Calculated properties

r2SCAN+rVV10 run on Si2H6 on pristine rutile-type TiO2(110), undissociated, 0.87 molecules/nm² (remark: at best metastable, as a reacted form is lower in r2SCAN+rVV10) finished: deformation energy of the surface = 0.04 eV, deformation energy of the adsorbate = 0.03 eV, interaction energy of the deformed adsorbate and surface = -0.74 eV, nonlocal dispersion term of the adsorption energy = -0.31 eV
r2SCAN+rVV10 run on BCl3 on GaN(0001) whose topmost Ga atoms carry H at 75% occupancy, undissociated, 0.95 molecules/nm² (remark: the slab has an unscreened polarization field; a bond of the surface opens) finished: deformation energy of the surface = 1.49 eV, deformation energy of the adsorbate = 1.64 eV, interaction energy of the deformed adsorbate and surface = -4.94 eV, nonlocal dispersion term of the adsorption energy = -0.41 eV, zero-point energy change on adsorption = 0.03 eV, highest harmonic wavenumber of the adsorbate = 830 cm-1
r2SCAN+rVV10 run on CF2 on Cl-functionalized α-cristobalite SiO2(101) (4.9 Cl per nm²), undissociated, 0.61 molecules/nm² (remark: at best metastable, as a reacted form is lower in r2SCAN+rVV10) finished: deformation energy of the surface = 0.02 eV, deformation energy of the adsorbate = 0.00 eV, interaction energy of the deformed adsorbate and surface = -0.27 eV, nonlocal dispersion term of the adsorption energy = -0.15 eV, zero-point energy change on adsorption = 0.03 eV, highest harmonic wavenumber of the adsorbate = 1216 cm-1
r2SCAN+rVV10 run on C2H4 adsorbed on Si0.5Ge0.5(100), with OH on each dimer's Si and H on its Ge, on alternate sides of the row, coverage 0.82 per nm², intact (remark: one random arrangement of the alloy; at best metastable, as a reacted form is lower in r2SCAN+rVV10) finished: deformation energy of the surface = 0.02 eV, deformation energy of the adsorbate = 0.00 eV, interaction energy of the deformed adsorbate and surface = -0.34 eV, nonlocal dispersion term of the adsorption energy = -0.13 eV, zero-point energy change on adsorption = 0.03 eV, highest harmonic wavenumber of the adsorbate = 3220 cm-1
r2SCAN+rVV10 run on SiMe2(NMe2)2 adsorbed on bare Pt(111), coverage 0.94 per nm², intact finished: deformation energy of the surface = 0.23 eV, deformation energy of the adsorbate = 0.80 eV, interaction energy of the deformed adsorbate and surface = -3.10 eV, nonlocal dispersion term of the adsorption energy = -1.05 eV
r2SCAN+rVV10 run on CF2 adsorbed on a clean amorphous Al2O3 surface, undissociated, 0.90 molecules/nm² (remark: one small patch, and a learned potential made the glass; at best metastable, as a reacted form is lower in r2SCAN+rVV10) finished: deformation energy of the surface = 0.88 eV, deformation energy of the adsorbate = 0.10 eV, interaction energy of the deformed adsorbate and surface = -2.68 eV, nonlocal dispersion term of the adsorption energy = -0.12 eV, zero-point energy change on adsorption = 0.10 eV, highest harmonic wavenumber of the adsorbate = 1211 cm-1
r2SCAN+rVV10 run on MeOH adsorbed on bare β-Si3N4(10-10), coverage 0.76 per nm², intact finished: deformation energy of the surface = 0.36 eV, deformation energy of the adsorbate = 0.11 eV, interaction energy of the deformed adsorbate and surface = -2.38 eV, nonlocal dispersion term of the adsorption energy = -0.17 eV, zero-point energy change on adsorption = 0.09 eV, highest harmonic wavenumber of the adsorbate = 3728 cm-1
r2SCAN+rVV10 run on OH adsorbed on bare Si(111), with adatoms and rest atoms (2×2), undissociated, 0.65 molecules/nm² (remark: the gap nearly closes, so it's sensitive to the cell and method) finished: deformation energy of the surface = 0.38 eV, deformation energy of the adsorbate = 0.00 eV, interaction energy of the deformed adsorbate and surface = -4.84 eV, nonlocal dispersion term of the adsorption energy = -0.06 eV, zero-point energy change on adsorption = 0.13 eV, highest harmonic wavenumber of the adsorbate = 3819 cm-1
r2SCAN+rVV10 run on Zr(NMe2)4 adsorbed on a free monolayer of WSe2, coverage 0.66 per nm², intact finished: deformation energy of the surface = 0.00 eV, deformation energy of the adsorbate = 0.19 eV, interaction energy of the deformed adsorbate and surface = -0.95 eV, nonlocal dispersion term of the adsorption energy = -0.72 eV
r2SCAN+rVV10 run on bare m-HfO2(001) with adsorbed NF3, undissociated, 0.95 molecules/nm² (remark: the surface is metastable, as it has a lower form; at best metastable, as a reacted form is lower in r2SCAN+rVV10) finished: deformation energy of the surface = 0.05 eV, deformation energy of the adsorbate = 0.19 eV, interaction energy of the deformed adsorbate and surface = -0.75 eV, nonlocal dispersion term of the adsorption energy = -0.21 eV, zero-point energy change on adsorption = 0.02 eV, highest harmonic wavenumber of the adsorbate = 1058 cm-1
r2SCAN+rVV10 run on O3 on Ge(100)-(2×1) where every dimer carries one SH on one atom and one H on the other, the SH always on the same side of the row, undissociated, 0.78 molecules/nm² (remark: at best metastable, as a reacted form is lower in r2SCAN+rVV10; a bond of the surface opens) finished: deformation energy of the surface = 2.42 eV, deformation energy of the adsorbate = 1.33 eV, interaction energy of the deformed adsorbate and surface = -5.04 eV, nonlocal dispersion term of the adsorption energy = -0.24 eV, zero-point energy change on adsorption = 0.03 eV, highest harmonic wavenumber of the adsorbate = 898 cm-1
r2SCAN+rVV10 run on CO on fluorinated rutile GeO2(110) (5.6 terminal F and 5.6 bridging F per nm²), undissociated, 0.93 molecules/nm² finished: deformation energy of the surface = 0.00 eV, deformation energy of the adsorbate = 0.00 eV, interaction energy of the deformed adsorbate and surface = -0.17 eV, nonlocal dispersion term of the adsorption energy = -0.09 eV, zero-point energy change on adsorption = 0.02 eV, highest harmonic wavenumber of the adsorbate = 2204 cm-1
r2SCAN+rVV10 run on MoF6 on unpassivated InP(110), undissociated, 0.68 molecules/nm² finished: deformation energy of the surface = 0.37 eV, deformation energy of the adsorbate = 1.46 eV, interaction energy of the deformed adsorbate and surface = -2.95 eV, nonlocal dispersion term of the adsorption energy = -0.35 eV
r2SCAN+rVV10 run on bare m-ZrO2(-111) with adsorbed SiCl2, undissociated, 0.75 molecules/nm² finished: deformation energy of the surface = 1.34 eV, deformation energy of the adsorbate = 0.90 eV, interaction energy of the deformed adsorbate and surface = -5.31 eV, nonlocal dispersion term of the adsorption energy = -0.38 eV, zero-point energy change on adsorption = 0.05 eV, highest harmonic wavenumber of the adsorbate = 855 cm-1
r2SCAN+rVV10 run on trisilylamine adsorbed on clean In0.5Ga0.5As(110), undissociated, 0.69 molecules/nm² (remark: the alloy is an ordered stand-in) finished: deformation energy of the surface = 0.04 eV, deformation energy of the adsorbate = 0.07 eV, interaction energy of the deformed adsorbate and surface = -0.88 eV, nonlocal dispersion term of the adsorption energy = -0.37 eV
r2SCAN+rVV10 run on SiHMe3 adsorbed on fluorinated bixbyite In2O3(111), with 3.4 bridging F per nm², undissociated, 0.56 molecules/nm² (remark: at best metastable, as a reacted form is lower in r2SCAN+rVV10) finished: deformation energy of the surface = 0.06 eV, deformation energy of the adsorbate = 0.06 eV, interaction energy of the deformed adsorbate and surface = -1.00 eV, nonlocal dispersion term of the adsorption energy = -0.36 eV
r2SCAN+rVV10 run on W(CO)6 adsorbed on θ-TaN(0001), with a full layer of NH in the places of the next N, coverage 1.12 per nm², intact (remark: an idealized termination) finished: deformation energy of the surface = 0.00 eV, deformation energy of the adsorbate = 0.02 eV, interaction energy of the deformed adsorbate and surface = -0.47 eV, nonlocal dispersion term of the adsorption energy = -0.40 eV
r2SCAN+rVV10 run on aniline adsorbed on bare 4H-SiC(11-20), coverage 0.93 per nm², intact finished: deformation energy of the surface = 2.01 eV, deformation energy of the adsorbate = 8.46 eV, interaction energy of the deformed adsorbate and surface = -14.98 eV, nonlocal dispersion term of the adsorption energy = -0.66 eV
r2SCAN+rVV10 run on SiMe3Cl adsorbed on graphite(0001), undissociated, 0.77 molecules/nm² finished: deformation energy of the surface = 0.00 eV, deformation energy of the adsorbate = 0.00 eV, interaction energy of the deformed adsorbate and surface = -0.40 eV, nonlocal dispersion term of the adsorption energy = -0.30 eV
r2SCAN+rVV10 run on (CH3)2NH adsorbed on a bare GaSb(110) slab, undissociated, 0.63 molecules/nm² finished: deformation energy of the surface = 0.22 eV, deformation energy of the adsorbate = 0.04 eV, interaction energy of the deformed adsorbate and surface = -1.66 eV, nonlocal dispersion term of the adsorption energy = -0.27 eV
r2SCAN+rVV10 run on TDMAT precursor adsorbed on clean Pd(111), undissociated, 0.95 molecules/nm² finished: deformation energy of the surface = 0.29 eV, deformation energy of the adsorbate = 1.51 eV, interaction energy of the deformed adsorbate and surface = -4.95 eV, nonlocal dispersion term of the adsorption energy = -1.37 eV
r2SCAN+rVV10 run on O3/zb-ZnS(110) (clean), undissociated, 0.82 molecules/nm² (remark: at best metastable, as a reacted form is lower in r2SCAN+rVV10) finished: deformation energy of the surface = 0.23 eV, deformation energy of the adsorbate = 0.12 eV, interaction energy of the deformed adsorbate and surface = -1.30 eV, nonlocal dispersion term of the adsorption energy = -0.18 eV, zero-point energy change on adsorption = 0.04 eV, highest harmonic wavenumber of the adsorbate = 1127 cm-1
r2SCAN+rVV10 run on TDMAZ precursor adsorbed on clean Al(111), undissociated, 0.91 molecules/nm² finished: deformation energy of the surface = 0.60 eV, deformation energy of the adsorbate = 2.86 eV, interaction energy of the deformed adsorbate and surface = -5.38 eV, nonlocal dispersion term of the adsorption energy = -0.88 eV
r2SCAN+rVV10 run on Ru(EtCp)2 adsorbed on hydroxylated hexagonal La2O3(0001), with 10.0 OH per nm², undissociated, 0.83 molecules/nm² (remark: one of several forms of this termination; the surface is metastable, as it has a lower form) finished: deformation energy of the surface = 0.07 eV, deformation energy of the adsorbate = 0.03 eV, interaction energy of the deformed adsorbate and surface = -1.11 eV, nonlocal dispersion term of the adsorption energy = -0.66 eV